Simulation summary

tetragonal Hf₄Mn (space group I4/m, tetragonal) by r2SCAN => interband ε2 (0.5 eV) 65, interband ε2 (0.75 eV) 47, interband ε2 (1 eV) 39, interband ε2 (1.25 eV) 23, interband ε2 (1.5 eV) 26, interband ε2 (2 eV) 20
rhombohedral ordered Sc₂Mg₀.₅Zn₀.₅Ga (space group R-3m, rhombohedral) by r2SCAN => interband ε2 (3 eV) 12, interband ε2 (5 eV) 8.1
tetragonal Y₂Ru₄Ge₃P (space group P4mm, tetragonal) by r2SCAN => interband ε2 (3 eV) 10, interband ε2 (5 eV) 8.4
Ca2Ag6Ga3 (space group P-62m) by r2SCAN => interband ε2 (3 eV) 4.2, interband ε2 (5 eV) 4.7
orthorhombic ScRu₃B₄ (space group Cmcm, orthorhombic) by r2SCAN => interband ε2 (3 eV) 18, interband ε2 (5 eV) 13
FeNiPt2 (space group I4/mmm) by r2SCAN => interband ε2 (3 eV) 16, interband ε2 (5 eV) 6.4
tetragonal La₅Zn₄Ge (space group P4/mmm, tetragonal) by r2SCAN => interband ε2 (0.5 eV) 78, interband ε2 (0.75 eV) 40, interband ε2 (1 eV) 28, interband ε2 (1.25 eV) 35, interband ε2 (1.5 eV) 27, interband ε2 (2 eV) 22
Cu13Zn3 (space group P-6m2) by r2SCAN => interband ε2 (0.5 eV) 38, interband ε2 (0.75 eV) 17, interband ε2 (1 eV) 12, interband ε2 (1.25 eV) 30, interband ε2 (1.5 eV) 18, interband ε2 (2 eV) 7.2
Pd9PtGa2 (space group P4/mmm) by r2SCAN => interband ε2 (0.5 eV) 130, interband ε2 (0.75 eV) 80, interband ε2 (1 eV) 65, interband ε2 (1.25 eV) 45, interband ε2 (1.5 eV) 32, interband ε2 (2 eV) 18
CuCoTiS4 (space group Imma) by r2SCAN => interband ε2 (3 eV) 9.2, interband ε2 (5 eV) 7.4
tetragonal YCu₂Zn₂ (space group I4/mmm, tetragonal) by r2SCAN => interband ε2 (3 eV) 6.5, interband ε2 (5 eV) 5.6
La4Bi4O3S8F (space group I-42m) by r2SCAN+rVV10 => interband ε2 (3 eV) 8.2, interband ε2 (5 eV) 6.1
monoclinic Y₅S₆ (space group C2/m, monoclinic) by r2SCAN => interband ε2 (0.5 eV) 1.2, interband ε2 (0.75 eV) 11, interband ε2 (1 eV) 12, interband ε2 (1.25 eV) 5.2, interband ε2 (1.5 eV) 2.6, interband ε2 (2 eV) 1.1
Ti2V4Al3C3 (space group C2/c) by r2SCAN => interband ε2 (3 eV) 15, interband ε2 (5 eV) 14
orthorhombic CsVSe₃ (space group C222₁, orthorhombic) by r2SCAN+rVV10 => interband ε2 (3 eV) 6.2, interband ε2 (5 eV) 4.2
La4Zn3 (space group R-3m) by r2SCAN => interband ε2 (0.5 eV) 76, interband ε2 (0.75 eV) 42, interband ε2 (1 eV) 26, interband ε2 (1.25 eV) 24, interband ε2 (1.5 eV) 25, interband ε2 (2 eV) 19